Relaxed structures from a DFT study of Al on Si's site next to N on O's site in ZrSiO4 (I41/amd)

They can include metastable forms, forms that only their symmetry keeps from distorting, and reference structures, such as a clean host or a free molecule. Many lattices were held, and may come from another functional. Learned potentials proposed many of the starting structures, and made any amorphous part.

A supercell with the defect (1 Al, 1 N, 119 O, 29 Si and 30 Zr atoms, charge +3, net moment 1 μB), relaxed in HSE06:
180
Lattice="-9.9342 3.3114 -8.982 3.3114 9.9342 8.982 9.9342 -3.3114 -8.982" pbc="T T T"
O -0.052 0.425 -16.765
Si -0.028 1.655 -15.703
O 1.198 1.643 -14.618
O -1.24 1.697 -14.608
O 3.306 -0.437 -13.812
O -0.027 3.776 -13.128
Zr 0.109 1.778 -12.721
O -2.113 1.351 -12.26
O -4.53 1.673 -12.348
O 2.11 1.655 -12.306
O 2.032 4.943 -11.611
Zr 6.632 -1.631 -11.263
Si -3.393 1.628 -11.205
Si 3.328 1.658 -11.217
Zr -0.033 5.017 -11.177
O 0.052 0.43 -10.847
O -6.624 2.858 -10.817
O -0.028 2.876 -10.809
O -3.268 2.855 -10.175
O 3.318 0.44 -10.149
O 3.3 2.879 -10.147
O 3.295 7.059 -10.127
Si 0.001 1.633 -9.746
Si 6.632 1.681 -9.744
Zr -3.32 4.984 -9.725
Zr 3.258 4.966 -9.683
O 5.411 -1.588 -9.359
O 7.852 -1.591 -9.347
O -5.404 4.955 -9.311
O -1.227 5.038 -9.256
O 5.399 4.977 -9.309
O 1.188 5.044 -9.243
O -1.226 1.59 -8.678
O 1.208 1.651 -8.657
O 5.411 1.686 -8.669
O 1.202 8.32 -8.658
Si 6.628 -1.567 -8.299
Zr -3.316 1.665 -8.221
Zr 3.315 1.65 -8.235
Si -6.623 4.956 -8.233
Si -0.024 5.039 -8.155
Zr 3.317 8.273 -8.242
O 3.297 -0.443 -7.82
O 3.294 3.75 -7.812
O -3.295 3.751 -7.823
O -3.316 6.19 -7.804
O 3.319 6.184 -7.8
O 6.605 -0.383 -7.185
O -6.626 3.741 -7.153
O 6.669 3.773 -7.191
O 6.672 6.193 -7.194
O -0.014 3.753 -7.144
O -6.619 6.166 -7.144
O -0.019 6.215 -6.988
Zr 0.01 1.606 -6.765
Zr 6.625 1.712 -6.754
Zr -0.016 8.413 -6.835
Si -3.298 4.966 -6.737
Si 3.313 4.961 -6.728
O -4.517 1.663 -6.33
O -2.081 1.661 -6.332
O 2.094 1.653 -6.324
O 4.535 1.653 -6.324
O 8.711 1.669 -6.319
O 2.032 8.136 -6.291
O -4.522 8.302 -6.318
O -2.06 8.255 -6.283
O 4.505 8.301 -6.3
O -4.519 4.951 -5.662
O 4.535 4.961 -5.66
O 8.727 4.979 -5.653
O -2.085 4.969 -5.644
O 2.092 4.961 -5.647
Zr 6.54 -1.581 -5.355
Si -3.298 1.66 -5.253
Zr -6.6 4.952 -5.259
Zr 6.636 4.976 -5.254
Si 3.285 8.185 -5.262
Si 3.314 1.647 -5.248
Si 9.918 1.688 -5.232
Zr 0.01 4.783 -5.23
Si -3.314 8.279 -5.241
O 0.091 9.499 -4.968
O 0.008 0.406 -4.821
O 6.657 0.43 -4.798
O 0.009 2.819 -4.823
O 6.621 2.876 -4.831
O -6.658 7.041 -4.803
O 6.61 7.064 -4.84
O 3.315 0.428 -4.171
O -3.292 2.88 -4.175
O 3.307 2.862 -4.166
O -3.393 7.064 -4.159
O 3.023 9.48 -4.227
O 9.918 2.889 -4.143
O 3.339 7.051 -4.117
O -3.281 9.474 -4.127
N -0.755 7.439 -3.876
Zr -3.338 4.964 -3.751
Si 6.624 8.278 -3.757
Si 0.011 1.597 -3.731
Si 6.624 1.668 -3.74
Zr 3.339 4.931 -3.738
Zr 9.931 4.987 -3.742
Si -6.707 8.256 -3.727
Al 1.29 9.541 -3.747
O -1.185 5.043 -3.35
O 1.209 5.01 -3.362
O -5.405 4.968 -3.327
O 5.406 4.962 -3.326
O 7.837 4.975 -3.331
O -1.196 7.946 -2.926
O -1.207 1.647 -2.669
O 1.226 1.635 -2.661
O 5.406 1.656 -2.665
O 5.399 8.307 -2.683
O 7.841 8.276 -2.686
O 7.834 1.668 -2.647
O -5.491 8.275 -2.637
O 1.309 8.393 -2.487
Zr 3.316 1.636 -2.247
Si 0.026 4.996 -2.24
Si 6.624 4.97 -2.25
Zr -3.511 8.286 -2.243
Zr 3.38 8.184 -2.111
O -3.293 3.785 -1.855
O 3.292 3.724 -1.828
O 9.922 3.781 -1.823
O 3.311 6.141 -1.792
O -3.306 6.211 -1.846
O 9.928 6.221 -1.838
O -3.315 10.364 -1.827
O 0.015 3.769 -1.183
O 6.621 3.756 -1.163
O 0.015 6.225 -1.178
O 6.611 6.19 -1.175
O -0.134 10.319 -1.188
Si 9.924 5.009 -0.768
Zr 6.659 8.28 -0.761
Zr 0.009 1.659 -0.749
Si 3.302 4.914 -0.724
Zr 0.123 8.274 -0.655
Si -3.316 11.585 -0.746
O -2.073 8.277 -0.444
O 2.091 1.644 -0.322
O 4.571 8.235 -0.293
O 2.158 8.231 -0.226
O 4.522 4.929 0.344
O -2.084 4.987 0.314
O 8.712 5.005 0.32
O -4.531 11.584 0.337
O -2.091 11.609 0.324
O 2.087 4.946 0.353
Zr 6.599 4.965 0.741
Si -3.257 8.295 0.698
Zr -0.002 4.955 0.765
Si 3.386 8.238 0.823
O -0.003 2.866 1.174
O 0.019 7.062 1.187
O 6.642 7.052 1.16
O 0.036 9.49 1.178
O 9.914 7.139 1.743
O 3.364 7.025 1.884
O 3.367 9.472 1.86
Si 6.594 8.27 2.23
Zr -3.302 11.587 2.239
Zr 3.304 4.942 2.27
Si 0.018 8.278 2.27
O 1.207 4.964 2.682
O 1.233 8.273 3.34
O 5.406 8.25 3.34
O 7.822 8.276 3.297
Zr 3.311 8.248 3.781
O 3.271 6.162 4.194
O 0.011 10.383 4.807
Zr 6.597 8.286 5.239
O 2.088 8.279 5.68
O 4.523 8.254 5.678
Si 3.302 8.274 6.755
O 3.317 9.494 7.831
